[r²SCAN] GdTiMoN4 (space group No. 12): maximum local magnetic moment = 6.87 μB, magnetization = 1.02 T, Fermi-level spin polarization magnitude = 8 %, energy by which FM order is favored over the best competing order = 1 meV per magnetic atom
[r²SCAN] TlCr4VS8 (space group No. 8) (remark: the magnetic order is undecided): maximum local magnetic moment = 2.77 μB, magnetization = 0.00 T, energy by which FM order is favored over the best competing order = -8 meV per magnetic atom
[r²SCAN] Mn3Ge2As (space group Cmcm): maximum local magnetic moment = 3.42 μB, magnetization = 1.13 T, Fermi-level spin polarization magnitude = 5 %, energy by which FM order is favored over the best competing order = 94.9 meV per magnetic atom
[r²SCAN] GdTaVO6 (space group No. 4): maximum local magnetic moment = 6.86 μB, magnetization = 0.00 T, energy by which FM order is favored over the best competing order = -3 meV per magnetic atom
[r²SCAN] EuPdSn2 (space group No. 63): maximum local magnetic moment = 6.83 μB, magnetization = 0.85 T, Fermi-level spin polarization magnitude = 30 %, energy by which FM order is favored over the best competing order = 1 meV per magnetic atom
[r²SCAN] CeNi2B2C (space group No. 139): maximum local magnetic moment = 0.49 μB, magnetization = 0.09 T, Fermi-level spin polarization magnitude = 20 %, energy by which FM order is favored over the best competing order = 11 meV per magnetic atom
[r2SCAN+U] Ni3Mn2TiO8 (space group No. 8): maximum local magnetic moment = 3.29 μB, magnetization = 0.17 T, energy by which FM order is favored over the best competing order = -37 meV per magnetic atom
[r2SCAN+U] Tl2CoPdCl6 (space group No. 225): maximum local magnetic moment = 2.53 μB, magnetization = 0.05 T
[r2SCAN+rVV10] NiPCl8 (space group F-43m): maximum local magnetic moment = 1.77 μB, magnetization = 0.00 T, energy by which FM order is favored over the best competing order = -16 meV per magnetic atom
[r²SCAN] Fe5Be2P (space group No. 140): maximum local magnetic moment = 2.64 μB, magnetization = 1.70 T, Fermi-level spin polarization magnitude = 34 %, energy by which FM order is favored over the best competing order = 96 meV per magnetic atom
[r2SCAN+rVV10] NiCoTc2O6 (space group R-3): maximum local magnetic moment = 2.38 μB, magnetization = 0.11 T, energy by which FM order is favored over the best competing order = -215.3 meV per magnetic atom
[r²SCAN] ScCoGe (space group No. 62): maximum local magnetic moment = 0.14 μB, Fermi-level spin polarization magnitude = 26 %